DFT results

SnInCu$_{6}$ (space group P$\bar{6}$m2) by DFT (r2SCAN) (remark: doubtful: the k-mesh, or the interpolation on it, may be too coarse) => lattice parameter a 5.459 Å, c-axis lattice parameter 4.323 Å
Ti2RhSi2 (space group P4/mbm) by MACE-MPA-0 (machine-learned potential) (remark: without LO-TO splitting) => highest Γ-point phonon frequency 385 cm⁻¹